Relaxed structures from a DFT study of interstitial F in Zn4SeS3 (P-43m)

They can include metastable forms and reference structures, such as a clean host or a free molecule. Learned potentials proposed many of the starting structures, and made any amorphous part.

A periodic cell (FS18Se6Zn24, charge -1), relaxed in r2SCAN with forces of up to 0.10 eV/Å left:
49
Lattice="-5.4591 -5.4591 5.4591 -5.4591 5.4591 5.4591 -5.4591 0 -10.9182" pbc="T T T"
Zn -6.83 -1.373 -9.523
Zn -6.881 1.368 -6.849
S -8.179 -2.74 -5.581
Se -10.912 -0.005 -5.459
S -8.2 2.734 -5.488
Se -10.881 -5.413 -5.429
Se -5.49 -0.033 -5.423
Zn -9.516 1.44 -4.067
Zn -9.428 -3.979 -3.977
Zn -6.926 -1.48 -3.982
Zn -4.066 1.367 -4.032
S -11.04 -2.741 -2.736
F -8.187 -2.726 -2.739
S -2.706 -0.011 -2.709
S -8.189 0.109 -2.729
S -10.93 2.726 -2.738
Zn -6.943 -3.985 -1.485
Zn -9.456 -1.477 -1.475
Zn -4.02 -1.411 -1.383
Zn -12.307 1.365 -1.43
Zn -6.855 1.441 -1.402
Zn -9.542 4.036 -1.374
Se -10.88 -0.029 -0.035
Se -5.468 -0.009 -0.01
S -8.172 2.734 0.016
S -8.196 -2.74 0.11
Zn -12.297 -1.421 1.368
Zn -6.856 -1.409 1.426
Zn -9.49 1.375 1.386
Zn -4.068 1.403 1.382
Zn -6.839 4.078 1.39
S -10.904 -2.728 2.728
S -5.454 -2.74 2.726
S -13.648 -0.129 2.729
S -8.17 -0.005 2.746
S -2.748 -0.002 2.703
S -10.795 2.719 2.731
S -5.455 2.733 2.727
Zn -4.06 -1.405 4.028
Zn -6.846 -4.062 4.069
Zn -9.541 -1.379 4.057
Zn -6.85 1.405 4.066
S -8.209 -2.73 5.43
Se -10.953 0.039 5.419
S -8.159 2.73 5.483
Zn -6.895 -1.408 6.84
Zn -9.53 1.394 6.839
S -8.211 -0.008 8.161
Zn -9.536 -1.377 9.524

A periodic cell (FS18Se6Zn24, charge +1), relaxed in r2SCAN with forces of up to 0.29 eV/Å left:
49
Lattice="-5.4591 -5.4591 5.4591 -5.4591 5.4591 5.4591 -5.4591 0 -10.9182" pbc="T T T"
S -8.171 -0.024 -8.179
Zn -6.859 1.478 -6.959
Zn -9.509 -1.38 -6.826
Se -4.67 0.795 -5.663
F -6.335 -0.594 -5.591
S -8.267 -2.833 -5.491
S -8.168 2.669 -5.482
Se -10.918 5.352 -5.437
Zn -9.559 -4.132 -4.096
Zn -7.037 -1.553 -4.024
Zn -9.545 1.423 -4.038
Zn -12.328 4.005 -4.027
Zn -4.117 1.312 -3.451
S -10.956 -2.701 -2.882
S -5.454 -2.693 -2.776
S -8.175 0.01 -2.757
S -13.649 -0.01 -2.718
S -10.881 2.777 -2.654
S -5.544 2.78 -2.576
S -2.659 -0.101 -2.546
Zn -9.558 -1.415 -1.543
Zn -9.362 4.123 -1.463
Zn -12.303 1.39 -1.395
Zn -4.087 -1.478 -1.3
Zn -6.948 1.377 -1.315
S -8.376 -2.963 -0.193
Se -10.875 -0.051 -0.062
Se -5.544 -0.078 0.033
S -8.242 2.753 0.043
Zn -12.258 -1.468 1.291
Zn -4.084 1.335 1.43
Zn -9.568 1.372 1.38
Zn -6.861 4.038 1.414
Zn -6.846 -1.377 1.577
S -13.551 -0.035 2.574
S -5.473 2.699 2.722
S -5.483 -2.759 2.791
S -8.259 -0.009 2.761
Zn -12.27 1.344 3.929
Zn -4.045 4.021 4.043
Zn -6.869 1.398 4.066
Zn -6.814 -4.077 4.187
Zn -9.55 -1.363 4.171
S -8.239 -2.767 5.477
Se -10.975 0.037 5.501
Se -5.464 0.025 5.457
S -8.206 2.671 5.515
Zn -6.916 -1.356 6.79
Zn -9.546 1.376 6.915

A periodic cell (FS18Se6Zn24, charge +1), relaxed in r2SCAN with forces of up to 0.27 eV/Å left:
49
Lattice="-5.4591 -5.4591 5.4591 -5.4591 5.4591 5.4591 -5.4591 0 -10.9182" pbc="T T T"
Zn -7.166 1.726 -7.176
F -5.615 1.063 -6.068
S -8.262 -2.755 -5.486
S -8.267 2.777 -5.459
Se -5.188 -0.429 -5.014
Zn -9.58 -4.072 -4.054
Zn -9.581 1.409 -4.081
Zn -7.127 -1.488 -3.968
S -10.972 -2.614 -2.858
S -5.434 -2.69 -2.792
S -5.484 2.706 -2.778
S -8.275 0.02 -2.705
S -10.946 2.741 -2.72
S -2.607 -0.021 -2.645
Zn -6.873 -4.045 -1.408
Zn -9.617 -1.409 -1.384
Zn -4.019 -1.402 -1.392
Zn -6.821 1.345 -1.431
Zn -12.342 1.396 -1.407
Zn -9.426 3.922 -1.437
S -8.243 -2.756 -0.022
Se -10.964 0.011 0.014
Se -5.461 -0.047 -0.025
Se -0.028 0.004 0.016
S -8.114 2.664 -0.002
Zn -4.096 1.398 1.348
Zn -12.362 -1.385 1.389
Zn -6.893 -1.412 1.368
Zn -1.419 -1.399 1.385
Zn -9.499 1.368 1.371
Zn -6.822 4.073 1.37
Zn -9.347 -4.027 1.589
S -5.483 -2.718 2.702
S -8.204 -0.013 2.705
S -2.768 -0.005 2.704
S -5.457 2.736 2.696
S -13.697 0.014 2.757
Zn -9.563 -1.391 4.018
Zn -4.117 -1.388 4.039
Zn -6.886 1.426 4.001
Zn -6.822 -3.996 4.114
S -8.24 -2.702 5.429
Se -10.925 0.027 5.416
Se -5.486 0.046 5.397
S -8.191 2.715 5.453
Zn -6.939 -1.295 6.76
Zn -9.544 1.413 6.842
S -8.23 0.028 8.18
Zn -9.584 -1.352 9.498

A periodic cell (FS18Se6Zn24, charge +1), relaxed in r2SCAN with forces of up to 0.13 eV/Å left:
49
Lattice="-5.4591 -5.4591 5.4591 -5.4591 5.4591 5.4591 -5.4591 0 -10.9182" pbc="T T T"
S -8.049 0 -8.219
Zn -9.382 -1.331 -6.847
Zn -6.833 1.415 -6.798
S -8.261 2.748 -5.486
S -8.215 -2.796 -5.446
Se -10.888 -0.05 -5.444
Se -5.415 -0.044 -5.41
F -10.448 5.254 -4.604
Zn -6.86 -1.461 -4.054
Zn -9.518 1.389 -4.057
Zn -12.296 -1.345 -3.96
Zn -9.436 -4.094 -3.926
S -8.181 -0.039 -2.767
S -10.907 -2.765 -2.721
S -2.584 -0.299 -2.674
S -10.92 2.712 -2.741
S -5.45 2.717 -2.731
S -13.679 -0.009 -2.643
Zn -6.841 1.333 -1.455
Zn -4.068 -1.623 -1.382
Zn -9.496 -1.418 -1.416
Zn -12.292 1.397 -1.38
Zn -9.51 4.029 -1.424
Se -0.964 -0.201 -1.044
Se -5.369 -0.04 -0.112
S -8.208 2.622 -0.071
S -8.147 -2.741 0.002
Se -10.923 -0.057 -0.023
Zn -6.841 -1.306 1.307
Zn -3.968 1.27 1.337
Zn -6.803 3.807 1.304
Zn -9.542 -3.974 1.351
Zn -12.343 -1.427 1.37
Zn -9.533 1.34 1.364
S -5.326 -2.532 2.62
S -5.427 2.507 2.65
S -8.191 -0.027 2.699
S -10.936 2.629 2.709
S -13.576 -0.048 2.791
Zn -4.157 3.971 3.916
Zn -9.576 -1.332 4.034
Zn -12.287 1.344 4.108
Zn -6.859 1.303 4.067
Zn -6.646 -3.333 4.207
S -8.253 -2.576 5.539
Se -10.944 -0.048 5.536
S -8.178 2.585 5.503
Zn -6.804 4.047 6.794
Zn -9.521 1.324 6.905

A periodic cell (FS18Se6Zn24, charge +1), relaxed in r2SCAN with forces of up to 0.22 eV/Å left:
49
Lattice="-5.4591 -5.4591 5.4591 -5.4591 5.4591 5.4591 -5.4591 0 -10.9182" pbc="T T T"
Zn -7.121 1.732 -7.171
F -5.533 0.637 -6.524
S -8.208 -2.743 -5.478
S -8.174 2.763 -5.435
Se -5.111 -0.43 -5.054
Zn -9.524 1.409 -4.063
Zn -12.275 4.082 -4.05
Zn -9.532 -4.053 -4.032
Zn -7.037 -1.485 -3.979
S -10.915 -2.592 -2.83
S -13.626 0.036 -2.732
S -8.195 0.021 -2.713
S -2.598 -0.017 -2.671
S -10.879 2.754 -2.701
Zn -6.813 -4.036 -1.41
Zn -9.543 -1.376 -1.38
Zn -3.956 -1.402 -1.362
Zn -14.96 -1.349 -1.4
Zn -6.741 1.339 -1.436
Zn -12.29 1.41 -1.399
Zn -9.283 3.867 -1.448
S -8.189 -2.741 -0.028
Se -5.41 -0.051 -0.018
Se -16.346 0.012 0.021
Se -10.899 0.034 0.016
S -8.009 2.642 0.016
Zn -4.071 1.415 1.347
Zn -12.273 -1.371 1.404
Zn -6.842 -1.403 1.384
Zn -9.441 1.392 1.381
Zn -6.754 4.09 1.381
Zn -9.343 -4.025 1.528
S -10.869 -2.738 2.698
S -5.433 -2.708 2.717
S -13.622 0.013 2.75
S -8.141 0.008 2.717
S -2.742 0.014 2.688
S -10.832 2.781 2.691
S -5.399 2.757 2.719
Zn -9.485 -1.382 4.031
Zn -4.059 -1.374 4.048
Zn -6.821 1.44 4.021
Zn -6.781 -4.015 4.094
S -8.176 -2.71 5.437
Se -10.86 0.038 5.421
Se -5.429 0.053 5.416
S -8.121 2.724 5.478
Zn -6.879 -1.295 6.77
Zn -9.491 1.429 6.859

A periodic cell (FS36Se12Zn48, charge +1), relaxed in r2SCAN:
97
Lattice="5.4591 10.9182 5.4591 5.4591 5.4591 -10.9182 -5.4591 10.9182 -5.4591" pbc="T T T"
S -0.033 13.666 -13.632
Zn 1.432 14.959 -12.347
Zn 4.029 23.226 -12.332
S 2.72 8.197 -10.912
S 2.75 13.627 -10.934
Se 0.033 16.335 -10.93
S 2.731 19.072 -10.945
Se 5.403 21.844 -10.89
Zn 4.118 9.497 -9.565
Zn 1.401 12.3 -9.56
Zn -1.395 14.958 -9.541
Zn 4.064 14.966 -9.534
Zn 1.405 17.76 -9.533
Zn 4.028 20.408 -9.524
Zn 6.777 23.192 -9.456
S 2.722 5.471 -8.188
S 5.489 8.158 -8.22
S 2.809 10.941 -8.244
S 0.007 13.61 -8.204
S 5.485 13.667 -8.193
S 2.727 16.355 -8.205
S 0.005 19.089 -8.203
S 5.45 19.101 -8.2
S 2.718 21.825 -8.188
S 8.177 21.828 -8.179
S -0.051 8.268 -8.123
Zn -1.547 12.312 -7.076
Zn 1.689 9.424 -6.962
Zn 4.12 6.811 -6.882
Zn 6.872 9.493 -6.884
Zn 4.114 12.328 -6.868
Zn 1.385 14.974 -6.876
Zn 6.863 15.008 -6.851
Zn 4.042 17.772 -6.888
Zn 9.499 17.781 -6.869
Zn 1.388 20.423 -6.874
Zn 6.842 20.424 -6.866
Zn 4.031 23.235 -6.865
Se -0.278 10.451 -5.927
Se 5.494 10.919 -5.48
S -2.677 13.588 -5.488
S 2.762 13.669 -5.482
S 8.173 13.65 -5.469
Se -0.002 16.372 -5.486
Se 5.459 16.423 -5.453
Se 10.893 16.372 -5.473
S 2.715 19.087 -5.479
Se 5.441 21.83 -5.476
S 2.807 8.141 -5.449
F 0.031 11.766 -4.627
Zn 1.409 6.83 -4.074
Zn -1.547 9.308 -4.058
Zn 4.112 9.529 -4.073
Zn -4.045 12.281 -4.099
Zn 6.87 12.319 -4.052
Zn -1.373 14.967 -4.082
Zn 4.094 15.008 -4.062
Zn 9.496 14.976 -4.074
Zn 1.383 17.765 -4.078
Zn 4.009 20.45 -4.109
Zn 6.865 17.797 -4.043
Zn 1.662 12.62 -3.777
S 2.744 5.439 -2.751
S 0.007 8.177 -2.764
S -2.685 10.892 -2.786
S -2.727 16.351 -2.755
S -0.044 19.076 -2.764
S 2.59 21.8 -2.835
S -0.013 2.741 -2.722
S 2.75 10.907 -2.734
S 5.453 13.646 -2.735
S 2.728 16.381 -2.747
S 0.015 13.756 -2.631
Zn 1.44 4.03 -1.408
Zn -1.384 6.829 -1.407
Zn 4.051 6.853 -1.423
Zn 1.384 9.518 -1.412
Zn -1.372 12.297 -1.42
Zn 4.066 12.334 -1.382
Zn 6.847 14.979 -1.415
Zn 4.019 17.754 -1.387
Zn 1.315 20.406 -1.429
Zn 1.425 15.061 -1.318
Se 0.045 5.449 -0.027
S 2.718 8.182 -0.029
Se 0.009 10.916 -0.002
Se 5.43 10.896 -0.028
S 2.738 13.666 0.015
S 8.169 13.654 -0.014
Se 5.453 16.381 -0.012
S 2.588 19.009 -0.03
Zn 6.772 12.351 1.334
Zn 1.416 6.859 1.398
Zn 4.033 9.51 1.382
Zn 1.405 12.322 1.4
Zn 4.064 14.997 1.412
S 2.73 10.922 2.72

A periodic cell (FS36Se12Zn48, charge +1), relaxed in r2SCAN with forces of up to 0.12 eV/Å left:
97
Lattice="5.4591 10.9182 5.4591 5.4591 5.4591 -10.9182 -5.4591 10.9182 -5.4591" pbc="T T T"
S 0.027 13.605 -13.614
Zn 1.432 14.939 -12.312
Zn 3.996 17.852 -12.343
Zn 4.06 23.193 -12.309
S 2.622 19.211 -10.973
S -2.679 13.615 -10.887
S 2.799 13.633 -10.895
Se 0.046 16.328 -10.894
Se 5.468 21.823 -10.905
Se 0.13 10.862 -10.796
Zn 4.142 9.29 -9.657
Zn 4.058 15.117 -9.597
Zn 1.482 12.368 -9.474
Zn -1.358 14.947 -9.489
Zn 1.389 17.825 -9.539
Zn 4.041 20.43 -9.535
S 5.468 7.985 -8.276
S 5.565 13.851 -8.315
S 2.85 10.594 -8.15
S -2.709 10.881 -8.17
S 8.141 10.924 -8.193
S 2.73 16.435 -8.207
S 5.456 19.103 -8.201
S 0.061 13.624 -8.141
S 2.845 21.808 -8.079
Zn 6.731 9.484 -7.044
Zn -1.367 12.263 -6.853
Zn 1.345 15.11 -6.874
Zn 4.067 17.806 -6.851
Zn 1.408 20.425 -6.856
Zn 6.873 20.408 -6.882
Zn 4.066 6.749 -6.844
Zn 1.373 9.307 -6.777
Zn 6.956 15.042 -6.841
Zn 4.244 13.085 -6.704
Zn 4.174 23.193 -6.745
Se 4.459 10.759 -6.511
Se 0.068 10.879 -5.466
S -2.701 13.59 -5.457
Se 5.459 16.366 -5.476
S 8.177 19.002 -5.526
S 2.766 8.065 -5.398
S -2.7 8.178 -5.428
S 8.14 13.565 -5.445
S 2.645 13.85 -5.368
Se -0.049 16.434 -5.443
S 2.741 19.101 -5.438
F 5.866 10.805 -4.559
Zn 4.083 9.58 -4.095
Zn -4.005 12.171 -4.129
Zn -1.423 14.976 -4.072
Zn 6.875 17.72 -4.063
Zn 1.415 6.763 -4.024
Zn -1.342 9.495 -4.042
Zn 1.398 12.32 -4.045
Zn 9.516 14.895 -4.042
Zn 4.082 15.07 -3.965
Zn 1.41 17.773 -4.044
Zn 4.077 20.398 -4.022
Zn 6.96 12.293 -3.871
S 5.458 8.224 -2.754
S 2.765 10.949 -2.759
S 0.036 2.703 -2.715
S 2.767 5.408 -2.696
S 0.033 8.145 -2.723
S -2.688 10.872 -2.721
S 5.458 13.639 -2.724
S -0.011 13.669 -2.745
S 8.189 16.313 -2.733
S 2.714 16.401 -2.671
S 5.457 19.02 -2.721
S -0.013 19.075 -2.724
Zn 1.437 4.02 -1.379
Zn -1.375 6.816 -1.408
Zn 4.053 6.895 -1.434
Zn 1.4 9.54 -1.443
Zn 4.082 12.312 -1.372
Zn 6.883 14.925 -1.377
Zn 1.39 14.954 -1.384
Zn 1.42 20.371 -1.404
Zn 4.07 17.743 -1.332
Se 0.005 11.005 -0.078
Se 0.01 5.413 0.008
S 2.718 8.21 -0.033
Se 5.481 10.906 0.011
S 2.738 13.634 0.003
Se 5.477 16.318 0.019
Se -0.011 21.733 -0.018
Zn 1.409 6.852 1.347
Zn 4.081 9.484 1.376
Zn 1.411 12.313 1.404
Zn 6.889 12.294 1.417
Zn 4.074 14.93 1.418
Zn 1.424 17.76 1.411
S 2.772 10.916 2.694
S 2.748 16.349 2.731
Zn 4.116 12.252 4.029

A periodic cell (FS18Se6Zn24, atomic moments summing to 0.7 μB), relaxed in r2SCAN with forces of up to 0.13 eV/Å left:
49
Lattice="-5.4591 -5.4591 5.4591 -5.4591 5.4591 5.4591 -5.4591 0 -10.9182" pbc="T T T"
S -8.161 -0.028 -8.147
Zn -9.507 -1.44 -6.842
Zn -6.837 1.365 -6.812
S -8.202 2.719 -5.47
S -8.173 -2.743 -5.446
Se -5.442 -0.049 -5.444
Se -10.917 5.442 -5.435
Zn -9.518 -4.058 -4.06
Zn -9.604 1.404 -4.134
Zn -6.84 -1.397 -3.989
Zn -4.096 1.359 -4.005
S -8.353 -0.037 -2.819
S -10.955 -2.769 -2.737
S -2.687 -0.04 -2.75
S -10.925 2.731 -2.743
F -5.608 0.064 -2.014
Zn -6.978 1.468 -1.698
Zn -4.05 -1.447 -1.458
Zn -6.871 -4.086 -1.401
Zn -9.562 -1.442 -1.413
Zn -12.336 1.41 -1.428
Zn -9.504 4.02 -1.387
Se -10.944 -0.009 -0.061
S -8.223 -2.763 -0.014
S -8.125 2.644 -0.034
Se -5.232 -0.256 0.375
Zn -9.528 1.341 1.348
Zn -12.354 -1.345 1.351
Zn -6.836 4.023 1.374
Zn -6.965 -1.512 1.468
Zn -3.982 1.467 1.499
S -10.913 -2.612 2.654
S -13.676 -0.01 2.735
S -8.206 -0.017 2.72
S -10.905 2.633 2.708
S -5.454 -2.784 2.758
S -5.464 2.721 2.75
Zn -6.864 1.359 4.046
Zn -6.861 -4.117 4.07
Zn -9.535 -1.383 4.071
Zn -4.071 4.062 4.068
S -8.198 -2.749 5.441
Se -5.486 -0.053 5.417
S -8.161 2.683 5.443
Se -10.92 -0.003 5.468
Zn -6.868 -1.416 6.857
Zn -9.504 1.389 6.851
Zn -6.872 4.038 6.852
S -8.197 -0.019 8.186

A periodic cell (FS18Se6Zn24, atomic moments summing to 0.7 μB), relaxed in r2SCAN with forces of up to 0.12 eV/Å left:
49
Lattice="-5.4591 -5.4591 5.4591 -5.4591 5.4591 5.4591 -5.4591 0 -10.9182" pbc="T T T"
F -5.386 0.087 -8.844
Zn -6.783 1.326 -7.006
Zn -9.385 3.924 -6.971
S -8.246 -2.821 -5.486
Se -5.459 -0.058 -5.521
S -8.129 2.658 -5.51
Zn -6.869 -1.453 -4.131
Zn -9.501 1.362 -4.111
Zn -12.323 4.01 -4.046
Zn -9.423 -4.02 -3.852
S -8.149 -0.016 -2.789
S -2.743 -0.039 -2.797
S -10.918 2.627 -2.763
S -5.414 2.683 -2.775
S -10.9 -2.605 -2.721
Zn -6.843 1.391 -1.45
Zn -9.529 4.062 -1.525
Zn -4.05 -1.434 -1.432
Zn -9.474 -1.342 -1.403
Zn -12.313 1.338 -1.416
S -8.174 -2.762 -0.057
Se -5.46 -0.029 -0.062
S -8.196 2.707 -0.074
Se -10.894 -0.004 -0.001
Zn -9.524 -4.104 1.318
Zn -12.262 -1.46 1.346
Zn -6.869 -1.409 1.334
Zn -4.076 1.348 1.349
Zn -6.877 4.021 1.325
Zn -9.485 1.397 1.368
S -5.474 -2.743 2.661
S -13.49 -0.051 2.732
S -8.18 -0.028 2.691
S -2.793 -0.048 2.692
S -10.9 2.717 2.68
S -5.473 2.694 2.663
Zn -6.923 -4.009 3.949
Zn -9.504 -1.431 4.019
Zn -4.088 -1.445 4.026
Zn -6.872 1.381 4.022
Zn -12.233 1.382 4.054
Se -5.621 5.225 5.09
S -8.179 -2.76 5.439
Se -10.887 -0.056 5.441
Se -5.453 -0.013 5.394
S -8.211 2.678 5.427
Zn -6.836 -1.389 6.798
Zn -9.527 1.363 6.824
S -8.175 -0.024 8.133

A periodic cell (FS36Se12Zn48, charge -1), relaxed in r2SCAN:
97
Lattice="5.4591 10.9182 5.4591 5.4591 5.4591 -10.9182 -5.4591 10.9182 -5.4591" pbc="T T T"
Zn 3.979 17.867 -12.397
Zn 1.384 14.938 -12.31
Zn 4.065 23.289 -12.311
Se 5.416 16.411 -10.959
Se 0.001 10.92 -10.92
S 2.735 13.633 -10.91
Se 0.001 16.38 -10.921
S 2.731 19.11 -10.784
Zn 4.028 9.518 -9.528
Zn 1.409 12.318 -9.512
Zn -1.394 14.986 -9.525
Zn 4.056 15.001 -9.535
Zn 1.393 17.762 -9.476
Zn 4.073 20.455 -9.482
S 0.005 8.196 -8.197
S 5.338 8.188 -8.183
S 2.72 10.924 -8.184
S 8.187 11.051 -8.186
S 0.011 13.652 -8.204
S 5.44 13.67 -8.196
S 2.718 16.356 -8.165
S 8.194 16.374 -8.181
S 5.472 19.096 -8.184
S 2.714 21.848 -8.175
S 5.438 24.546 -8.188
Zn 6.946 9.441 -6.932
Zn 1.392 9.528 -6.852
Zn -1.388 12.308 -6.896
Zn 4.086 12.297 -6.861
Zn 6.85 14.977 -6.862
Zn 4.05 17.77 -6.87
Zn 1.384 20.431 -6.863
Zn 6.851 20.432 -6.869
Zn 4.039 23.232 -6.85
Zn 4.022 6.849 -6.847
Zn 1.381 14.97 -6.827
S -2.725 13.645 -5.582
S 2.721 2.737 -5.454
Se -0.001 5.462 -5.459
Se -0.005 10.921 -5.456
Se 5.493 10.878 -5.495
S 2.751 13.633 -5.474
Se 5.457 16.384 -5.458
S 2.715 19.093 -5.469
S 8.176 19.102 -5.473
S 2.714 8.194 -5.447
Se -5.414 10.961 -5.412
S 8.188 13.677 -5.438
Se -0.04 16.335 -5.419
Zn -1.393 9.479 -4.074
Zn 4.088 9.511 -4.074
Zn 1.44 12.304 -4.064
Zn 6.847 12.301 -4.086
Zn 4.053 14.973 -4.073
Zn 9.538 15.007 -4.058
Zn 1.371 17.758 -4.068
Zn 6.866 17.775 -4.055
Zn 4.053 20.421 -4.084
Zn 1.406 6.859 -4.05
Zn -3.963 12.406 -3.963
Zn -1.481 14.897 -3.967
S -2.728 5.46 -2.728
S 2.734 5.466 -2.738
S 0.007 8.173 -2.723
S 5.442 8.174 -2.706
S -2.725 10.789 -2.724
S 2.75 10.898 -2.738
S 0.132 13.649 -2.726
S 5.446 13.633 -2.741
F -2.724 13.652 -2.726
S 2.741 16.388 -2.742
S 8.168 16.362 -2.721
S 0.02 19.135 -2.727
S 2.737 21.821 -2.75
Zn 1.39 4.06 -1.431
Zn -1.387 6.849 -1.386
Zn 4.057 6.838 -1.369
Zn 1.381 9.541 -1.402
Zn 4.046 12.309 -1.405
Zn 1.436 14.991 -1.385
Zn 6.834 14.962 -1.407
Zn 4.068 17.773 -1.42
Zn 1.401 20.466 -1.379
Se 0.007 5.451 0.007
S 2.721 8.213 -0.016
Se 5.459 10.924 0.001
S 2.733 13.636 0.015
Se -0.004 16.384 -0.005
S 2.729 19.087 -0.02
Zn 1.387 6.902 1.388
Zn 4.055 9.519 1.395
Zn 1.386 12.281 1.387
Zn 6.863 12.316 1.408
Zn 4.051 14.974 1.392
Zn 1.397 17.771 1.398
S 5.445 13.643 2.718
Zn 4.081 12.303 4.082

A periodic cell (FS36Se12Zn48, atomic moments summing to 0.8 μB), relaxed in r2SCAN:
97
Lattice="5.4591 10.9182 5.4591 5.4591 5.4591 -10.9182 -5.4591 10.9182 -5.4591" pbc="T T T"
Zn 1.389 14.924 -12.305
S 2.739 13.621 -10.912
Se 0.004 16.374 -10.921
S 2.732 19.104 -10.785
Zn 4.028 9.515 -9.527
Zn 1.407 12.31 -9.515
Zn -1.402 14.972 -9.535
Zn 4.054 14.989 -9.541
Zn 1.396 17.754 -9.476
Zn 4.081 20.435 -9.475
S 5.34 8.187 -8.183
S 2.716 10.92 -8.184
S 0.008 13.648 -8.209
S 5.441 13.665 -8.197
S 2.72 16.348 -8.164
S -0.016 19.085 -8.166
S 5.475 19.083 -8.178
S 2.72 21.836 -8.175
S 5.444 24.54 -8.186
Zn 6.952 9.429 -6.937
Zn 1.386 9.515 -6.86
Zn -1.385 12.3 -6.896
Zn 4.087 12.285 -6.865
Zn 6.855 14.967 -6.865
Zn 4.061 17.749 -6.861
Zn 1.39 20.419 -6.863
Zn 6.855 20.423 -6.87
Zn 4.04 23.223 -6.851
Zn 4.025 6.843 -6.849
Zn 1.38 14.953 -6.834
S -2.719 13.644 -5.582
S 2.713 8.189 -5.453
Se 0.002 10.918 -5.455
Se 5.499 10.874 -5.495
S 2.756 13.628 -5.478
Se 5.465 16.37 -5.451
S 2.721 19.081 -5.471
S 8.18 19.099 -5.471
Se 5.462 21.831 -5.463
Se -5.408 10.963 -5.412
S 8.193 13.669 -5.439
Se -0.034 16.331 -5.421
Zn 1.407 6.853 -4.053
Zn -1.383 9.467 -4.075
Zn 4.087 9.495 -4.08
Zn 1.449 12.298 -4.064
Zn 6.857 12.291 -4.083
Zn 4.058 14.96 -4.069
Zn 9.548 14.996 -4.06
Zn 1.381 17.748 -4.065
Zn 6.871 17.77 -4.055
Zn 4.052 20.414 -4.085
Zn -3.955 12.394 -3.958
Zn -1.476 14.887 -3.967
S 2.736 5.461 -2.744
S 0.01 8.164 -2.722
S -2.72 10.778 -2.724
S 2.756 10.889 -2.741
F -2.719 13.638 -2.726
S 0.138 13.645 -2.727
S 5.45 13.62 -2.74
S 2.747 16.378 -2.739
S 8.176 16.357 -2.724
S 0.027 19.126 -2.726
S 5.462 19.107 -2.743
S 2.74 21.817 -2.748
Zn -1.481 12.395 -1.483
Zn 1.393 4.055 -1.432
Zn -1.388 6.831 -1.392
Zn 4.056 6.826 -1.373
Zn 1.381 9.53 -1.405
Zn 4.061 12.289 -1.399
Zn 1.446 14.976 -1.379
Zn 6.835 14.957 -1.414
Zn -1.388 17.82 -1.389
Zn 4.072 17.766 -1.42
Zn 1.404 20.457 -1.376
Se 0.011 5.448 0.01
S 2.725 8.206 -0.019
Se -0.041 10.948 -0.043
Se 5.47 10.911 0.007
S 2.742 13.622 0.014
S 8.177 13.649 -0.004
Se -0.001 16.371 -0.004
Se 5.459 16.373 0.001
S 2.734 19.081 -0.019
Zn 1.39 6.898 1.388
Zn 4.06 9.505 1.397
Zn 1.391 12.273 1.389
Zn 6.867 12.313 1.409
Zn 4.054 14.963 1.391
Zn 1.399 17.764 1.396
S 2.733 5.588 2.731
S 2.74 10.906 2.736
S 5.45 13.639 2.719
S 2.731 16.368 2.726
Zn 4.082 12.299 4.081

A periodic cell (FS18Se6Zn24, charge +1), relaxed in r2SCAN with forces of up to 0.19 eV/Å left:
49
Lattice="-5.4591 -5.4591 5.4591 -5.4591 5.4591 5.4591 -5.4591 0 -10.9182" pbc="T T T"
Se -5.508 0.044 -10.863
Zn -6.886 -1.382 -9.482
Zn -9.531 -1.398 -6.836
Zn -6.922 1.387 -6.828
Se -5.458 0.034 -5.465
S -8.346 2.653 -5.467
S -8.184 -2.742 -5.433
Zn -6.812 -1.389 -4.078
Zn -9.549 -4.032 -4.033
Zn -9.623 1.344 -4.021
S -8.154 0.029 -2.755
S -10.983 -2.661 -2.654
S -2.732 0.037 -2.716
S -10.952 2.724 -2.687
S -5.446 -2.594 -2.614
Zn -12.517 1.435 -1.561
Zn -9.285 -1.468 -1.463
Zn -6.833 -4.059 -1.425
Zn -6.833 1.41 -1.39
Zn -9.538 4.087 -1.388
Zn -4.03 -1.289 -1.303
Se -11.244 -0.432 -0.431
S -8.143 -2.75 0.03
S -8.175 2.764 -0.016
Se -5.478 0.054 0.056
F -10.891 0.882 0.854
Zn -9.527 -4.047 1.412
Zn -12.507 -1.565 1.432
Zn -6.845 -1.371 1.424
Zn -6.862 4.11 1.409
Zn -4.092 1.443 1.451
Zn -9.252 1.727 1.707
S -10.94 -2.701 2.708
S -13.652 0.012 2.71
S -5.48 -2.708 2.753
S -8.19 0.009 2.764
S -2.766 0.011 2.751
S -5.519 2.752 2.756
Zn -6.882 -4.026 4.078
Zn -9.548 -1.386 4.074
Zn -6.854 1.403 4.117
Zn -4.164 4.089 4.093
Se -10.941 0.011 5.442
S -8.239 -2.731 5.465
Se -5.505 -0.052 5.489
S -8.195 2.751 5.485
Zn -9.601 1.453 6.819
Zn -6.949 -1.396 6.856
S -8.345 -0.016 8.123

A periodic cell (FS18Se6Zn24, charge +1), relaxed in HSE06:
49
Lattice="-5.4591 -5.4591 5.4591 -5.4591 5.4591 5.4591 -5.4591 0 -10.9182" pbc="T T T"
S -8.042 0.005 -8.209
Zn -9.379 -1.324 -6.851
Zn -6.823 1.423 -6.787
S -8.262 2.753 -5.48
S -8.222 -2.795 -5.441
Se -10.885 -0.05 -5.439
Se -5.409 -0.039 -5.405
F -10.467 5.273 -4.623
Zn -6.862 -1.461 -4.056
Zn -9.515 1.387 -4.05
Zn -9.441 -4.114 -3.93
Zn -12.296 -1.336 -3.945
S -8.182 -0.047 -2.762
S -10.904 -2.767 -2.722
S -2.589 -0.327 -2.682
S -10.926 2.707 -2.742
S -5.446 2.718 -2.738
S -13.688 -0.015 -2.63
Zn -6.84 1.339 -1.465
Zn -4.071 -1.636 -1.373
Zn -9.498 -1.425 -1.415
Zn -12.299 1.399 -1.375
Zn -9.52 4.021 -1.419
Se -0.998 -0.198 -1.067
Se -5.373 -0.032 -0.116
S -8.21 2.615 -0.074
S -8.144 -2.738 0.005
Se -10.921 -0.053 -0.027
Zn -6.841 -1.303 1.308
Zn -3.959 1.271 1.337
Zn -6.795 3.801 1.286
Zn -9.522 -3.983 1.366
Zn -12.337 -1.422 1.371
Zn -9.529 1.335 1.366
S -5.318 -2.527 2.612
S -5.429 2.505 2.647
S -8.19 -0.033 2.705
S -10.934 2.631 2.701
S -13.579 -0.062 2.798
Zn -4.166 3.965 3.929
Zn -9.577 -1.336 4.033
Zn -6.851 1.299 4.069
Zn -12.293 1.353 4.096
Zn -6.656 -3.322 4.195
S -8.251 -2.563 5.547
Se -10.944 -0.035 5.523
S -8.161 2.592 5.507
Zn -6.797 4.057 6.797
Zn -9.512 1.323 6.903
